LAK gives Pd4La3 [R-3] (r²SCAN geometry) a (ρ₀λ)_a, constant mean free path of 33.2 ×10⁻¹⁶ Ω m², a ρλ along the c axis at constant λ of 16.8 ×10⁻¹⁶ Ω m² and a resistivity × mean free path (constant MFP, based on direction-averaged conductivity) of 25.1 ×10⁻¹⁶ Ω m².
r2SCAN meta-GGA gives an O atom (bonded to 1 Ga and 2 Zn; 1.63 Å from the defect) at interstitial H (charge -1; as a hydroxyl; nearest metals Zn at 2.3 Å, Zn at 2.3 Å, Zn at 2.5 Å, In at 2.6 Å and Ga at 2.7 Å) in In-Ga-Zn oxide (amorphous, 5:1:6 metal atomic ratio) (remark: not checked against measurements; a learned potential made the glass; it may ionize in a larger cell; metals trap two of the electrons, and in HSE06 such forms are almost never as stable as charge +1; includes a lasting rearrangement of the glass; without the cell's charged background, about 0.2 eV higher per unit of positive charge; with the core hole its sign may differ) an initial-state O 1s core-level shift (CLS) from the mean O binding energy in the defect-free film of -0.08 eV and an initial-state ΔBE(O 1s) vs. the same atom without the defect of 0.13 eV.
r2SCAN+rVV10//rev-vdW-DF2 predicts that the reaction Rh(EtCp)(cod)* → Rh(cod)* + (EtCp)* on Rh(111) (cod: 1,5-cyclooctadiene) (remark: this method puts whole depositions too far uphill; the slab's lower magnetic state isn't used) has a reaction energy E_rxn, non-interacting separate adsorbates of -2.32 eV.
B3LYP-D4/C-PCM gives the second intermediate in the aqueous cleavage of the Ge-Ge bond of GeH(OH)2-GeH3 (a cluster model of germanium) by OH⁻ (3 further explicit waters, etchant at 1 mol/L, associative path; at this point: with the bond broken and a new group on the center) a Ge-Ge bond distance (bond to the leaving group) of 4.399 Å.